DFT results

We ran SCAN on scheelite-type SrZnF$_{4}$ (+0.5% (100) biaxial strain) and found that its calculated E$_{g}$ (direct) is 5.796 eV.
We ran r2SCAN meta-GGA on AuGaS$_{2}$ (P4$_{2}$/m) and found that its calculated E$_{g}$ (direct) is 3.524 eV.
We ran HSE06 hybrid DFT on Cs$_{2}$BaPb$_{2}$Te$_{4}$ (C2/m) (+1.2% shear deformation between [001] and [010]) and found that its calculated E$_{g}$ (direct) is 1.430 eV, its directional harmonic mean hole mass ⟨1/m$_{h}$*⟩⁻¹ is 0.958 m₀, its strain energy is 0.113 meV/atom and its shear stress σ$_{s}$ is 0.067 GPa.
We ran revM06 on KNbS3 (Amm2) (remark: doubtful: the step to a band edge, which was taken from another method's bands, may not hold here) and found that its calculated E$_{g}$ (direct) is 3.213 eV.
When CS2 (Cmce) (at 4 GPa) is calculated with HSE06+D3(BJ), the calculated E$_{g}$ (direct) is 3.034 eV, the polycrystalline shear modulus in the Voigt-Reuss-Hill approximation is 9.11 GPa, the polycrystalline Young's modulus (Hill) is 24.54 GPa and the ν (Hill average) is 0.346.
We ran DFT (PBEsol) on C$_{2}$N$_{2}$Te$_{2}$ (P2$_{1}$2$_{1}$2$_{1}$) and found that its calculated E$_{g}$ (direct) is 1.967 eV.
We ran HSE06 hybrid DFT on ordered ZnSn$_{0.5}$Ge$_{0.5}$N$_{2}$ (Pmn2$_{1}$) (+0.75% (010) biaxial strain) and found that its calculated E$_{g}$ (direct) is 1.954 eV, its strain energy is 1.368 meV/atom and its mean biaxial stress (tension positive) is 2.513 GPa.
When KAuCdS2 (P2/c) is calculated with r²SCANh, the calculated E$_{g}$ (direct) is 3.392 eV.
We ran HSE06 hybrid DFT on ordered Sn$_{0.8}$Ge$_{0.2}$Te (I4) (+1% (001) biaxial strain) and found that its calculated E$_{g}$ (direct) is 0.799 eV.
When C10H12P2O4 (P-1) (at 2 GPa) is calculated with HSE06+D3, the calculated E$_{g}$ (direct) is 4.569 eV and the directional harmonic mean hole mass ⟨1/m$_{h}$*⟩⁻¹ is 1.803 m₀.
Measurements on MgSe (F-43m) find a band gap of 4.05 eV (zinc blende, 300 K). When zinc-blende MgSe (F$\bar{4}$3m) is calculated with HISS+SOC, the calculated E$_{g}$ (direct) is 3.931 eV and the directional harmonic mean hole mass ⟨1/m$_{h}$*⟩⁻¹ is 0.534 m₀.
When Li2AgAsI6 (R-3) (at 2 GPa) is calculated with B3PW91, the calculated E$_{g}$ (direct) is 3.122 eV.
When GeH4 (P212121) is calculated with evGW@r²SCAN, the calculated E$_{g}$ (direct) is 10.15 eV and the median of the energy distribution of optical transitions is 12.80 eV.
When In$_{2}$Ga$_{2}$B$_{4}$AsP$_{7}$ (P1) (P1 configuration, 17% heteroatomic pairs) is calculated with evGW@r²SCAN (remark: doubtful: a label or description may not fit the structure that was computed), the calculated E$_{g}$ (direct) is 1.035 eV.
When kesterite Cu$_{2}$ZnSnS$_{4}$ (-1.2% [110] uniaxial strain) is calculated with revM06, the calculated E$_{g}$ (direct) is 3.207 eV.
When Lu2SSe2 (Immm) is calculated with HSE06 hybrid DFT, the calculated E$_{g}$ (direct) is 2.304 eV.
When Si2HCl5 (P21/c) (+1.2% uniaxial strain along [001]) is calculated with PBE0, the calculated E$_{g}$ (direct) is 6.922 eV.
When NaInAs (C2/m) is calculated with HSE06 hybrid DFT, the calculated E$_{g}$ (direct) is 0.778 eV.
We ran DFT-LDA on Ag$_{3}$InP$_{2}$O$_{8}$ (C2/m) (biaxially strained by +3% in the (001) plane, cell otherwise fixed) and found that its calculated E$_{g}$ (direct) is 1.427 eV.
We ran TPSSh on double perovskite Sr$_{2}$AlTaO$_{6}$ (Fm$\bar{3}$m) (+1% [110] uniaxial strain) and found that its calculated E$_{g}$ (direct) is 4.540 eV and its median of the energy distribution of optical transitions is 10.32 eV.
We ran r²SCAN0 on AuAlSTe (I2$_{1}$2$_{1}$2$_{1}$) and found that its calculated E$_{g}$ (direct) is 2.007 eV.
We ran r2SCAN meta-GGA on Ir4P4Se3S (R3) and found that its calculated E$_{g}$ (direct) is 2.298 eV.
When Sr$_{3}$Bi$_{2}$Se$_{6}$ (R$\bar{3}$m) (+2.4% [1$\bar{1}$00] uniaxial strain) is calculated with HSE06+D3(BJ), the calculated E$_{g}$ (direct) is 1.176 eV.
When AsOF (P2$_{1}$) is calculated with DFT-LDA, the calculated E$_{g}$ (direct) is 4.214 eV.